formula	space group	case	theory	remark	result
LuH2O2Cl	Pnma	N substituting for O (site 2 of 2), 12.5% N	optB88-vdW	-	calculated widest gap near the Fermi level 3.141 eV; calculated gap between filled and empty levels 0.514 eV
NaBa3RuO6	R-3c	Co-on-Ru substitution, 1 of 4 replaced	HSE	not the ground state	calculated widest gap near the Fermi level 1.938 eV; calculated gap between filled and empty levels 1.938 eV; net spin moment of the cell 11 μB; largest spin moment on one atom 1.951 μB
CaOF	C2/m	-	B3LYP	-	calculated widest gap near the Fermi level 6.105 eV; calculated gap between filled and empty levels 6.105 eV
Ge3Si5	I-42m	Ga substituting for Ge (site 1 of 2), 1 in 12	TASK	-	calculated widest gap near the Fermi level 0.795 eV; calculated gap between filled and empty levels 0.000 eV